Calculated properties

Formula & Symmetry & Case & Functional & Remark & Result \\
\hline
rhombohedral MnCo$_3$ (0001) surface & R$\bar{3}$m, rhombohedral & 9.9 Å slab & DFT (r2SCAN) & doubtful: it includes the strain energy of another functional's geometry & surface energy γ 2.10 J m⁻² \\
MgBi2O6 & P42/mnm & As substituting for Bi, 6.25% As & DFT (r2SCAN) & - & lattice parameter along the a axis 4.819 Å; lattice parameter c 9.690 Å; mean dopant–neighbour distance over the 6 closest atoms 1.876 Å; lattice volume change on a per-atom basis -1.680 % \\
hexagonal Ti$_5$Ge$_3$ & P6$_3$/mcm, hexagonal & Fe$_\text{Ti}$ center (8-fold site), 1 out of 20 & DFT-PBEsol & - & substitution energy 1.09 eV \\
trigonal Au$_5$Cu$_3$Sn$_8$ & P$\bar{3}$m1, trigonal & - & DFT (r2SCAN) & - & lattice parameter along the a axis 4.280 Å; lattice parameter c 21.43 Å \\
alpha-cristobalite GeO$_2$ & - & Fe$_\text{Ge}$ center, 1 out of 8 & hybrid DFT (HSE06) & doubtful: it includes the strain energy of another functional's geometry & substitution energy 2.73 eV \\
Pd4Bi3 & I4/mmm & - & DFT (r2SCAN) & - & N(E) within ~0.4 eV of E$_F$ 0.346 states/eV per atom \\
Pt2B & P63/mmc & Hf substituting for Pt, 6.25% Hf & DFT-PBEsol & - & N(E) within ~0.4 eV of E$_F$ 0.410 states/eV per atom \\
Sr2FeMoO6 & I4/m & - & DFT (LDA) & - & N(E) within ~0.2 eV of E$_F$ 0.181 states/eV per atom; spin polarization near E$_F$ -97.91 %; largest single-site spin moment (m$_{max}$) 3.685 μB \\
tetragonal Ca$_2$ScAg$_3$ & P4/mmm, tetragonal & Cd$_\text{Ag}$ center (14-fold site), 1 out of 12 & r²SCAN+D3(BJ)-ATM & - & N(E) within ~0.4 eV of E$_F$ 0.690 states/eV per atom \\
tetragonal Y$_8$InSn$_5$ & I$\bar{4}$, tetragonal & - & DFT (r2SCAN) & - & N(E) within ~0.4 eV of E$_F$ 0.475 states/eV per atom \\
Sr2Pd3AgBi4 & P-4m2 & neutral O interstitial, 30-atom cell & DFT (r2SCAN) & - & maximum atomic displacement in the host lattice 0.448 Å \\
trigonal Sc$_6$RuP$_2$ & P31m, trigonal & - & DFT (r2SCAN) & - & lattice parameter along the a axis 7.194 Å; lattice parameter c 3.862 Å \\
rhombohedral ordered LiMg$_{0.5}$Zn$_{0.5}$N (11$\bar{2}$0) surface & R3m, rhombohedral & 6.9 Å slab & PET-OMat-S (machine-learned potential) & - & surface energy γ 1.03 J m⁻² \\
TaNi2Al & Fm-3m & - & r²SCAN+rVV10 & - & N(E) within ~0.2 eV of E$_F$ 0.547 states/eV per atom; average electron speed at the Fermi level 3.751 10⁵ m/s \\
Y5Bi4S & I4/m & (110) surface, 13.6 Å film & hybrid DFT (HSE06) & doubtful & N(E) within ~0.2 eV of E$_F$ 0.227 states/eV per atom \\
monoclinic Ti$_2$IrO$_5$ & C2/m, monoclinic & - & hybrid DFT (HSE06) & - & magnetic moment per atom 0.12 μ_B/atom \\
tetragonal Sr$_2$PdAu$_5$Ga$_2$ & P4mm, tetragonal & - & DFT (r2SCAN) & doubtful: the cell and its end members may not have kept one structure & alloy formation enthalpy from the P4/nmm parent compounds SrAu$_3$Ga and SrPd$_3$Ga 1.493 meV per atom \\
tetragonal ScFeAl$_2$ & P4/mmm, tetragonal & - & DFT-PBEsol & doubtful: it relaxed to a cell whose proportions differ from the given one's by over 8% & magnetic moment per atom 0.08 μ_B/atom \\
cubic Ba$_2$Au & Fd$\bar{3}$m, cubic & - & hybrid DFT (HSE06) & - & calculated VBM–CBM gap 0.00 eV \\
tetragonal Ru$_2$PtNiAl$_4$ & P4mm, tetragonal & - & DFT (r2SCAN) & - & N(E) within ~0.4 eV of E$_F$ 0.398 states/eV per atom \\
monoclinic Ag$_3$In$_2$GaSe$_6$ & C2, monoclinic & neutral In$_\text{Ag}$ center (site 1 of 4), 24 atoms/cell & hybrid DFT (HSE06) & - & calculated widest DOS gap near the Fermi level E$_F$ 0.780 eV; calculated HOMO-LUMO gap 0.780 eV \\
cubic Ni$_4$CuSe$_8$ (001) surface & F$\bar{4}$3m, cubic & 4.9 Å slab & vdW-DF3-opt2 & - & work function Φ 5.45 eV \\
HfZr$_2$S$_3$Se$_3$ & - & Cl$_\text{S}$ center in a sheet, 1 out of 12 & hybrid DFT (HSE06) & - & work function Φ 5.10 eV \\
orthorhombic YPtAg (010) surface & Cmcm, orthorhombic & 9.5 Å slab & rev-vdW-DF2 & - & N(E) within ~0.2 eV of E$_F$ 0.462 states/eV per atom \\
ScAg8 & I4/mmm & (100) surface, 8.6 Å film & hybrid DFT (HSE06) & - & calculated VBM–CBM gap 0.00 eV \\
orthorhombic YIrGa (001) surface & Pnma, orthorhombic & 3.8 Å slab & DFT (r2SCAN) & - & average nearest-neighbor distance ⟨d$_{NN}$⟩ 2.571 Å; film thickness measured between the outermost atomic centers 2.427 Å; shortest nearest-neighbor distance 2.475 Å \\
monoclinic Rb$_2$CaZn$_2$Se$_4$ & C2/m, monoclinic & - & TASK & doubtful & hole eff. mass (directional harmonic avg.) 0.967 m₀ \\
monoclinic CoAg$_3$Cu$_2$ (100) surface & C2/m, monoclinic & 4.1 Å slab & MACE-MPA-0 (machine-learned potential) & - & surface energy γ 1.03 J m⁻² \\
tetragonal ZrIr$_2$Pd & P4/mmm, tetragonal & neutral Ir$_\text{Zr}$ center, supercell size: 32 atoms, reference: pure elements & DFT (r2SCAN) & - & ΔE$_f$ 4.61 eV \\
tetragonal Fe$_5$PtPd$_4$ (110) surface & P4/mmm, tetragonal & 7.6 Å slab & HISS & doubtful: it includes the strain energy of another functional's geometry & surface energy γ 1.50 J m⁻² \\
hexagonal Mg$_4$Pt$_2$GaGe & P$\bar{6}$m2, hexagonal & - & DFT-PBEsol & - & N(E) within ~0.2 eV of E$_F$ 0.165 states/eV per atom; G$_{VRH}$ 58.43 GPa; VRH Young's modulus 145.9 GPa; C$_{11}$ 205.6 GPa; C$_{12}$ 95.56 GPa; C$_{13}$ 31.10 GPa \\
Ba2MgH6 & Fm-3m & Sb substituting for Mg, 1 in 8 & DFT-PBEsol & - & total magnetic moment per cell 0.926 μB; largest single-site spin moment (m$_{max}$) 0.063 μB \\